Calculations on the (211) surface of Th3Ir (Pm-3m) with PBE yield an electron work function of 2.97 eV. With PBE, we obtain for a (110) slab of La₂Ru (Pnnm, No. 58) an electron work function of 2.61 eV. With PBE, we obtain for the (103) surface of BaAg2Sn2 (I4/mmm) an electron work function of 3.60 eV. Calculations on the (001) surface of KIr2B2H (P4/mmm) with r²SCAN yield an electron work function of 0.76 eV. With PBE, we obtain for a (0001) slab of Ru an electron work function of 4.99 eV. Experimentally, it has a work function of 5.4 eV (hcp, single crystal, (0001) face). Calculations on a (511̄) slab of HfZr₂ (C2/m, No. 12) with r²SCAN yield an electron work function of 3.84 eV. Calculations on a (101) slab of CaAgSb (Pnma, No. 62) with PBE yield an electron work function of 3.02 eV. Calculations on a (100) slab of B2 RhGa (Pm3̄m, No. 221) with r²SCAN yield an electron work function of 4.38 eV.